Calculated properties

Formula & Symmetry & Case & Method & Remark & Result & lab value \\
\hline
vanadyl molybdate & P4/n & - & r2SCAN+rVV10 & doubtful & lattice parameter c 4.148 Å & a = 6.608, c = 4.265 Å \\
LaRh$_{2}$P$_{2}$ & P3$_{2}$21 & neutral La self-interstitial, 30-atom host supercell, chemical potentials taken from the elemental phases & BEEF-vdW & doubtful: it includes the strain energy of another functional's geometry & E$_{form}$ 3.31 eV & - \\